| crystal | space group | method | remark | energy of mixing from Ge2BiSbTe5 and Ge2BiSbSe5 in the Cm structure [meV/atom] |
|---|---|---|---|---|
| Ge2BiSbTeSe4 | Cm, No. 8 | SevenNet-0 (machine-learned potential) | doubtful: the cell and its end members may not have kept one structure | -9.471 |
| Ge2BiSbTe2Se3 | Cm, No. 8 | PBEsol | doubtful: it includes the strain energy of another functional's geometry | 4.523 |